BiSbCr₂O₆ (space group R3)
functional: DFT (PBE)
highest spin magnetic moment among all atomic sites: 2.847 Bohr magnetons